{"compound": "B3Co4Mn5", "space_group": "Amm2, No. 38", "method": "r2SCAN", "formation energy [eV atom⁻¹]": -0.27}
{"compound": "Cd2Mn3O8", "space_group": "R-3m, No. 166", "method": "PBEsol", "formation energy [eV atom⁻¹]": -1.56}
{"compound": "Lu2NbO8Ta", "space_group": "P2, No. 3", "method": "r2SCAN", "formation energy [eV atom⁻¹]": -3.47}
{"compound": "BiLi5S4", "space_group": "R3m, No. 160", "method": "r2SCAN+rVV10", "formation energy [eV atom⁻¹]": -1.23}
{"compound": "Co3MnSb3Ti2", "space_group": "Imm2, No. 44", "method": "PBE", "formation energy [eV atom⁻¹]": -0.43}
{"compound": "shandite Ni3Pb2S2", "method": "PBE", "formation energy [eV atom⁻¹]": -0.33}
{"compound": "MnRhSb", "space_group": "F-43m, No. 216", "method": "PBE", "formation energy [eV atom⁻¹]": -0.23}
{"compound": "KLi2VO4", "space_group": "I-42m", "method": "r2SCAN", "formation energy [eV atom⁻¹]": -2.45}
{"compound": "CuK2Se4Ta", "space_group": "P-42m, No. 111", "method": "HSE06", "formation energy [eV atom⁻¹]": -1.04}
{"compound": "CsTaCl6 (cesium hexachlorotantalate)", "space_group": "F-43m, No. 216", "expt.": "CsTaCl6 (phase not stated): formation enthalpy = -1410 kJ/mol (single crystal, 298 K)", "method": "r2SCAN+rVV10", "formation energy [eV atom⁻¹]": -1.89}
{"compound": "CrO2Sr", "space_group": "P4/mmm, No. 123", "method": "r2SCAN", "formation energy [eV atom⁻¹]": -2.52}
{"compound": "KCaAs", "space_group": "P-6m2", "method": "r2SCAN", "formation energy [eV atom⁻¹]": -0.77}
{"compound": "LiCoGeF8", "space_group": "P-1", "method": "r2SCAN+U", "formation energy [eV atom⁻¹]": -2.56}
{"compound": "Al2GdLu", "space_group": "P4/mmm, No. 123", "method": "r2SCAN", "formation energy [eV atom⁻¹]": -0.41}
{"compound": "Ba4CaO5", "space_group": "R-3m, No. 166", "method": "r2SCAN+rVV10", "formation energy [eV atom⁻¹]": -2.86}
{"compound": "CaF5Ni", "space_group": "Immm, No. 71", "method": "r2SCAN+U", "formation energy [eV atom⁻¹]": -2.86}
{"compound": "F12K2Mn3", "space_group": "C2/m, No. 12", "method": "r2SCAN+U", "formation energy [eV atom⁻¹]": -2.82}
{"compound": "ThOS (thorium oxysulfide)", "space_group": "P4/nmm, No. 129", "method": "r2SCAN", "formation energy [eV atom⁻¹]": -3.36}
{"compound": "AuLuPtTm", "space_group": "F-43m, No. 216", "method": "PBE", "formation energy [eV atom⁻¹]": -1.05}
{"compound": "AgCsS", "space_group": "P2_13, No. 198", "method": "r2SCAN", "formation energy [eV atom⁻¹]": -0.79}
{"compound": "H22Si12C4O21", "space_group": "R3, No. 146", "method": "r2SCAN+rVV10", "formation energy [eV atom⁻¹]": -1.68}
{"compound": "Cu4Si4Y3", "space_group": "Immm, No. 71", "method": "PBE", "formation energy [eV atom⁻¹]": -0.65}
{"compound": "O3PbRh", "space_group": "Fd-3m, No. 227", "system": "no spin", "method": "r2SCAN", "formation energy [eV atom⁻¹]": -1.00}
{"compound": "Ba2Cu3P4Ta", "space_group": "P4_2/nnm, No. 134", "method": "r2SCAN", "formation energy [eV atom⁻¹]": -0.86}